DFT results

Q: What does r2SCAN give for Nb3Fe (space group C2/m) (remark: doubtful)?
A: The highest zone-center phonon frequency of the computed cell is 245.1 cm⁻¹.

Q: What does r2SCAN give for monoclinic CoAuAg2O4 (space group Pm) (on the lattice of Na2AuCoO4)?
A: The highest zone-center phonon frequency of the computed cell is 636.2 cm⁻¹ and the largest local spin magnetic moment μ_spin is 1.598 μ_B.

Q: What does PET-OMat-S (machine-learned potential) give for tetragonal RuIr2MnV2 (space group I4mm)?
A: The highest zone-center phonon frequency of the computed cell is 248.9 cm⁻¹.

Task: estimate the r2SCAN result for orthorhombic GeS2 (space group Ibam) (remark: doubtful: it relaxed to a cell whose proportions differ from the given one's by over 8%).
Answer: highest zone-center phonon frequency of the computed cell 454.9 cm⁻¹

Q: What does r2SCAN give for Pb4Sn2S2Te3Se (space group C2)?
A: The highest zone-center phonon frequency of the computed cell is 174.1 cm⁻¹.

Q: What does PET-OMat-S (machine-learned potential) give for tetragonal Pd2VTa (space group P4mm)?
A: The highest zone-center phonon frequency of the computed cell is 247.4 cm⁻¹ and the excess enthalpy over a mechanical mixture of P4/nmm TaPd and P4/nmm VPd is 5.058 meV/atom.

Q: What does vdW-DF-C09 give for tetragonal AgCuTl2S2 (space group P-4m2)?
A: The highest zone-center phonon frequency of the computed cell is 270.2 cm⁻¹.

Q: What does PBEsol give for orthorhombic GaCuSeTe (space group I212121)?
A: The highest zone-center phonon frequency of the computed cell is 221.2 cm⁻¹.

Q: What does vdW-DF3-opt2 give for ZnHgSe2 (space group Cmmm)?
A: The highest zone-center phonon frequency of the computed cell is 209.4 cm⁻¹ and the excess enthalpy over a mechanical mixture of P42/mnm HgSe and P42/mnm ZnSe is 14.74 meV/atom.

Q: What does r2SCAN give for BaZrO3 (space group R-3)?
A: The highest zone-center phonon frequency of the computed cell is 649.2 cm⁻¹.

Q: What does LDA give for orthorhombic AlGaIn2Sb4 (space group Amm2)?
A: The highest zone-center phonon frequency of the computed cell is 306.7 cm⁻¹ and the excess enthalpy over a mechanical mixture of Amm2 In3AlSb4 and Amm2 Ga3AlSb4 is 5.682 meV/atom.

Q: What does r2SCAN give for MgCd3Se4 (space group P-42m) (on the lattice of MnCd3Se4)?
A: The highest zone-center phonon frequency of the computed cell is 298.3 cm⁻¹.

Task: estimate the PBEsol result for CdZn3Te4 (space group Amm2).
Answer: highest zone-center phonon frequency of the computed cell 178.8 cm⁻¹

Task: estimate the HSE03 result for KClF (space group I4/mmm).
Answer: highest zone-center phonon frequency of the computed cell 490.4 cm⁻¹

Task: estimate the r2SCAN+D3(BJ) result for orthorhombic GaInO3 (space group Cmc21).
Answer: highest zone-center phonon frequency of the computed cell 725.2 cm⁻¹

Q: What does PET-OMat-S (machine-learned potential) give for orthorhombic NiMgO2 (space group Pmmm) (-3% uniaxial strain along [001])?
A: The highest zone-center phonon frequency of the computed cell is 562.5 cm⁻¹, the strain-induced change in total energy is 7.130 meV/atom and the applied uniaxial stress (σ > 0 for tension) is -8.515 GPa.

Task: estimate the r2SCAN result for monoclinic InTl3K2Br6 (space group C2).
Answer: highest zone-center phonon frequency of the computed cell 126.2 cm⁻¹ and excess enthalpy over a mechanical mixture of Immm KTl2Br3 and Immm KIn2Br3 0.047 meV/atom

Q: What does r2SCAN give for tetragonal RbCs3TeHI (space group I4mm)?
A: The highest zone-center phonon frequency of the computed cell is 632.3 cm⁻¹ and the excess enthalpy over a mechanical mixture of I4mm Cs4TeHI and I4mm Rb4TeHI is 19.19 meV/atom.

Task: estimate the PBEsol result for rhombohedral ordered Sn0.6Si0.1Ge0.3 (space group R3m).
Answer: highest zone-center phonon frequency of the computed cell 352.2 cm⁻¹ and excess enthalpy over a mechanical mixture of R3m Sn3Ge2 and R3m Sn3Si2 -0.578 meV/atom

Q: What does r2SCAN give for monoclinic BiBa6Sb2Br3 (space group C2/m)?
A: The highest zone-center phonon frequency of the computed cell is 116.0 cm⁻¹ and the excess enthalpy over a mechanical mixture of R-3m Ba2SbBr and R-3m Ba2BiBr is 0.245 meV/atom.

Task: estimate the r2SCAN result for hexagonal MoP2 (space group P-6m2).
Answer: highest zone-center phonon frequency of the computed cell 549.0 cm⁻¹

Task: estimate the PET-OMat-S (machine-learned potential) result for orthorhombic Zn2AuHf (space group Immm).
Answer: highest zone-center phonon frequency of the computed cell 191.5 cm⁻¹

Q: What does r2SCAN give for cubic Cd4SO3 (space group P-43m)?
A: The highest zone-center phonon frequency of the computed cell is 431.6 cm⁻¹ and the excess enthalpy over a mechanical mixture of F-43m CdS and F-43m CdO is 44.34 meV/atom.

Q: What does PBEsol give for tetragonal ordered Mg0.5Zn0.5O (space group I-42d)?
A: The highest zone-center phonon frequency of the computed cell is 539.6 cm⁻¹.

Q: What does r2SCAN give for cubic Mg2Pt (space group Fm-3m)?
A: The highest zone-center phonon frequency of the computed cell is 307.9 cm⁻¹.

Task: estimate the HSE06 result for monoclinic SnCdPAs (space group Cc).
Answer: highest zone-center phonon frequency of the computed cell 338.3 cm⁻¹

Q: What does HSE06 give for trigonal ordered NaSe0.25S0.75 (space group P3m1)?
A: The highest zone-center phonon frequency of the computed cell is 467.8 cm⁻¹ and the excess enthalpy over a mechanical mixture of P63/mmc NaSe and P63/mmc NaS is 6.766 meV/atom.

Task: estimate the r2SCAN result for BaCa3Si8 (space group R32).
Answer: highest zone-center phonon frequency of the computed cell 439.4 cm⁻¹ and excess enthalpy over a mechanical mixture of P4332 BaSi2 and P4332 CaSi2 11.43 meV/atom

Task: estimate the HSE06 result for Li2PbGeTe2SSe (space group Cm).
Answer: highest zone-center phonon frequency of the computed cell 368.6 cm⁻¹ and excess enthalpy over a mechanical mixture of Cm Li2PbGeS3Se and Cm Li2PbGeTe3Se 12.96 meV/atom

Task: estimate the MACE-MPA-0 (machine-learned potential) result for orthorhombic Zn3PdNi2Rh3Al3 (space group Imm2).
Answer: highest zone-center phonon frequency of the computed cell 301.1 cm⁻¹

Task: estimate the r2SCAN result for orthorhombic AuRb2Cs2I2Br (space group Cmmm).
Answer: highest zone-center phonon frequency of the computed cell 85.46 cm⁻¹ and excess enthalpy over a mechanical mixture of Cmmm Cs2Rb2AuBr3 and Cmmm Cs2Rb2AuI3 6.184 meV/atom

Task: estimate the r2SCAN result for trigonal LuKS2 (space group P-3m1).
Answer: highest zone-center phonon frequency of the computed cell 286.4 cm⁻¹